pair of neutral Lu and Pb atoms in vacuum, energetically most favorable electronic state identified by scalar-relativistic r²SCAN → energy of the next electron configuration found above the lowest (1.1 Å apart) 0.29 eV, energy of the next electron configuration found above the lowest (1.2 Å apart) 0.12 eV, energy of the next electron configuration found above the lowest (1.3 Å apart) 0.13 eV, energy of the next electron configuration found above the lowest (1.4 Å apart) 0.45 eV, energy of the next electron configuration found above the lowest (1.5 Å apart) 0.66 eV, energy of the next electron configuration found above the lowest (1.6 Å apart) 0.65 eV